DFT results

Al2 La1 O6 Y1 (R-3, #148) / DFT-LDA / electron effective mass m* 0.54 m_e
KScSSe (P3m1) / DFT (r2SCAN) (remark: doubtful) / electron effective mass m* 1.13 m_e
ordered Hg0.75Mg0.25Se0.5Te0.5 (R3m, #160) / HSE12 / electron effective mass m* 0.04 m_e
Br5 I1 Na2 Pt1 (P1, #1) / rVV10 (remark: doubtful) / electron effective mass m* 1.59 m_e
Ba1 Pb1 S4 Sr2 (P2/m, #10) / DFT-LDA / electron effective mass m* 0.43 m_e
TiSnS4 (P3m1) / rVV10 / electron effective mass m* 0.89 m_e
ordered Cd0.2Zn0.8Se0.8Te0.2 (Imm2, #44) / DFT (PBEsol) / electron effective mass m* 0.08 m_e
I4 K2 Rb1 Tl1 (P2/m, #10) / hybrid DFT (HSE06) (remark: doubtful) / electron effective mass m* 0.53 m_e